Q: What does RPBE//r²SCAN+rVV10 give for the reaction SiMe3(NMe2) → C5H14NSi* + H* (by C-H scission; SiMe3(NMe2) = (dimethylamino)trimethylsilane) on disordered RuO2 layer on Ru(0001), with 3.8 OH per nm² (a model of ruthenium's native oxide) (1.57 nm² cell) (remark: r2SCAN+rVV10 missed its lab check on barriers; includes a change of the surface's moments; includes a rearrangement of the surface; its electronic state is in doubt; one patch of a glass that a learned potential made)?
A: The activation energy from the adsorbed state is 0.64 eV.

Task: estimate the rev-vdW-DF2//r²SCAN+rVV10 result for the reaction O-H* + EtI → O-C2H5* + HI (EtI = iodoethane) on amorphous SiO2 film surface with an areal OH density of 4.1/nm² (1.45 nm² cell) (remark: r2SCAN+rVV10 missed its lab check on barriers; one patch of a glass that a learned potential made; the slab has a lower form).
Answer: activation energy from the adsorbed state 1.96 eV and apparent barrier (transition state vs. separated reactants) 1.24 eV

Task: estimate the HSE06-D3(BJ)//r²SCAN+rVV10 result for the reaction HfCl4 → HfCl3* + Cl* (dissociative adsorption) on adsorbate-free amorphous HfO2 (1.19 nm² cell) (remark: r2SCAN+rVV10 missed its lab check on barriers; a lower path may exist; one patch of a glass that a learned potential made).
Answer: energy barrier relative to the adsorbed reactants 0.51 eV, ΔE‡ relative to separated reactants -2.49 eV and activation barrier for the reverse reaction 0.34 eV

Task: estimate the r²SCAN+rVV10 result for the reaction Cl* + aniline → NHPh* + HCl on Si(100)-(2×1) with Cl-Si-Si-Cl surface dimers (one Cl per dimer atom) (1.18 nm² cell) (remark: this method missed its lab check on barriers; the saddle may be that of another motion).
Answer: activation energy from the adsorbed state 0.85 eV and apparent barrier (transition state vs. separated reactants) 0.46 eV

Q: What does HSE06-D3(BJ)//r²SCAN+rVV10 give for the etch step (*N)2(*NH)Si(OH) + HF(g) → (*N)2SiF(OH)···*NH2 (HF adding across the Si-N back bond (to *NH)) on β-Si3N4(0001) with 6.0 OH and 6.0 NH per nm² (1.50 nm² cell) (remark: r2SCAN+rVV10 missed its lab check on barriers; the surface is metastable, as it has a lower form)?
A: The activation barrier relative to the adsorbed reactants is 1.22 eV, the E(TS) − E(separated reactants) is 0.69 eV and the Ea,rev (from an intermediate) is 0.18 eV.

Q: What does r²SCAN+rVV10 give for the reaction Ru(EtCp)2 → C14H17Ru* + H* (by C-H scission, on the surface's metal atoms; Ru(EtCp)2 = bis(ethylcyclopentadienyl)ruthenium) at a full inhibitor layer of trimethoxy(propyl)silane (bound by Si(nPr)(OMe)3 → SiC5H13O2* + CH3O*; 1.7 per nm²) on clean TiN(100) surface (1.78 nm² cell) (remark: not checked against measurements; from a constrained structure, not a true saddle; its electronic state is in doubt; other bonds change too)?
A: The activation energy from the adsorbed state is 2.15 eV.

Task: estimate the r²SCAN+rVV10 result for the reaction SiH4(g) → SiH3* + H* (dissociative adsorption; SiH3 goes to the Sn atom and H to the Ge atom) at the two atoms of one dimer (bare Ge and bare Sn) on clean Ge(001)-(2×1) surface (2.56 nm² cell) (remark: this method missed its lab check on barriers; the saddle covers only part of the step).
Answer: activation barrier relative to the adsorbed state 0.45 eV and apparent activation energy (TS relative to the separated reactants) 0.11 eV

Task: estimate the optB88-vdW//r²SCAN+rVV10 result for the reaction C3H9OSi* + H2 → C3H10OSi + H* at a full inhibitor layer of (dimethylamino)trimethylsilane (bound by SiMe3(NMe2) + H* → SiC3H9* + C2H7N; 2.7 per nm²) on native oxide of tungsten, modeled as amorphous WO3 with 4.1 OH per nm² (1.46 nm² cell) (remark: r2SCAN+rVV10 missed its lab check on layers' densities and losses; one patch of a glass that a learned potential made).
Answer: activation energy from the adsorbed state 2.37 eV, apparent barrier (transition state vs. separated reactants) 2.26 eV, reaction energy with the products still adsorbed, referenced to the separated reactants 1.63 eV, ΔE_rxn (separated reactants → separated products) 2.01 eV and energy required to desorb the gaseous product 0.38 eV